Calculated properties

With PBEsol, we obtain for a rutile TiO2 supercell (8 formula units) containing 2 oxygen vacancies and 4 Ga substituting for Ti (lowest-energy arrangement identified, zero stress, space group P1, ideal rutile cell setting with a ≤ b) (remark: the same calculation in r2SCAN+rVV10 missed its lab check; the rutile cell is probably only metastable; undoped rutile TiO2 comes out much too soft) a soft phonon frequency for polarization along a of 230 cm⁻¹, a soft-mode frequency ω_s in the b direction of 97 cm⁻¹, a soft-mode wavenumber along c of 349 cm⁻¹, a Δε_soft/ε_ion along a of 0.15, a soft-mode fraction of the ionic dielectric constant along b of 0.14 and a ratio of the soft-mode dielectric strength to the ionic permittivity along c of 0.16.

With LDA, we obtain for a perovskite SrTiO3 supercell of 4 formula units with 1 Ti replaced by Mg and another 2 by Ta (zero-stress geometry in P-1, lowest-energy atomic arrangement found, axes chosen so that a_pc ≤ b_pc ≤ c_pc) (remark: the same calculation in r2SCAN+rVV10 missed its lab check; omits the quantum motion that keeps real SrTiO3 non-polar) a soft phonon frequency for polarization along a of 81 cm⁻¹, a soft-mode frequency ω_s in the b direction of 69 cm⁻¹, a soft-mode wavenumber along c of 69 cm⁻¹, a Δε_soft/ε_ion along a of 0.69, a soft-mode fraction of the ionic dielectric constant along b of 0.58 and a ratio of the soft-mode dielectric strength to the ionic permittivity along c of 0.15.

Calculations on rutile-structured TiO2 with 2 aluminum substituted for titanium and 1 missing oxygen atom per 8 formula units (most energetically favorable configuration examined, (001) film with -2% biaxial misfit strain, symmetry Cm, ideal rutile parent-cell axes a ≤ b) with r²SCAN+rVV10 (remark: this method missed its lab check; r2SCAN+rVV10 missed a lab check of how strain shifts anatase's soft mode; undoped rutile TiO2 comes out much too soft) yield a soft phonon frequency for polarization along a of 275 cm⁻¹, a soft-mode frequency ω_s in the b direction of 275 cm⁻¹, a soft-mode wavenumber along c of 154 cm⁻¹, a Δε_soft/ε_ion along a of 0.12, a soft-mode fraction of the ionic dielectric constant along b of 0.12 and a ratio of the soft-mode dielectric strength to the ionic permittivity along c of 0.54.

Calculations on Lu-doped, O-deficient anatase TiO2 (2 Lu_Ti + 1 V_O in 16 f.u.) (energetically preferred among sampled configurations, mechanically free, P1 structure, axes a ≤ b of the anatase parent cell) with r²SCAN+rVV10 (remark: this method missed its lab check; functionals disagree on whether it's polar; the cell is polar, so this may be a frozen ferroelectric's response) yield a soft phonon frequency for polarization along a of 38 cm⁻¹, a soft-mode frequency ω_s in the b direction of 79 cm⁻¹, a soft-mode wavenumber along c of 317 cm⁻¹, a Δε_soft/ε_ion along a of 0.54, a soft-mode fraction of the ionic dielectric constant along b of 0.32 and a ratio of the soft-mode dielectric strength to the ionic permittivity along c of 0.14.

Calculations on rutile-structured TiO2 with 1 lead substituted for titanium and 1 missing oxygen atom per 8 formula units (space group Cm, lowest-energy configuration sampled, fully relaxed at zero pressure, a ≤ b in the parent rutile frame) with r²SCAN+rVV10 (remark: this method missed its lab check; the rutile cell is partly reconstructed; the cell is polar, so this may be a frozen ferroelectric's response; undoped rutile TiO2 comes out much too soft) yield a soft phonon frequency for polarization along a of 130 cm⁻¹, a soft-mode frequency ω_s in the b direction of 130 cm⁻¹, a soft-mode wavenumber along c of 159 cm⁻¹, a Δε_soft/ε_ion along a of 0.15, a soft-mode fraction of the ionic dielectric constant along b of 0.15 and a ratio of the soft-mode dielectric strength to the ionic permittivity along c of 0.50.

Calculations on a (111)-oriented SrTiO3/LaScO3 perovskite superlattice (P1 phase, stress-free 3/1 cation-layer sequence, a ≤ b ≤ c along the pseudocubic axes) with PBEsol (remark: the same calculation in r2SCAN+rVV10 missed its lab check; the cell is polar, so this may be a frozen ferroelectric's response; omits the quantum motion that keeps real SrTiO3 non-polar) yield a soft phonon frequency for polarization along a of 144 cm⁻¹, a soft-mode frequency ω_s in the b direction of 141 cm⁻¹, a soft-mode wavenumber along c of 170 cm⁻¹, a Δε_soft/ε_ion along a of 0.24, a soft-mode fraction of the ionic dielectric constant along b of 0.11 and a ratio of the soft-mode dielectric strength to the ionic permittivity along c of 0.16.

Calculations on rutile-type TiO2 with 1 Ge substituted for Ti per 8 formula units ((110) thin film at an equibiaxial strain of -2%, C2/m phase, axes of the rutile prototype with a ≤ b) with r²SCAN+rVV10 (remark: this method missed its lab check; for one orientation of the dopants; r2SCAN+rVV10 missed a lab check of how strain shifts anatase's soft mode; undoped rutile TiO2 comes out much too soft) yield a soft phonon frequency for polarization along a of 76 cm⁻¹, a soft-mode frequency ω_s in the b direction of 76 cm⁻¹, a soft-mode wavenumber along c of 237 cm⁻¹, a Δε_soft/ε_ion along a of 0.19, a soft-mode fraction of the ionic dielectric constant along b of 0.19 and a ratio of the soft-mode dielectric strength to the ionic permittivity along c of 0.26.

Calculations on perovskite-type KNbO3 ((001) film, +3% biaxial epitaxial strain, Amm2, a_pc ≤ b_pc) with PBEsol (remark: the same calculation in r2SCAN+rVV10 missed its lab check; the cell is polar, so this may be a frozen ferroelectric's response; r2SCAN+rVV10 missed a lab check of how strain shifts anatase's soft mode) yield a soft phonon frequency for polarization along a of 296 cm⁻¹, a soft-mode frequency ω_s in the b direction of 296 cm⁻¹, a soft-mode wavenumber along c of 195 cm⁻¹, a Δε_soft/ε_ion along a of 0.34, a soft-mode fraction of the ionic dielectric constant along b of 0.34 and a ratio of the soft-mode dielectric strength to the ionic permittivity along c of 0.92.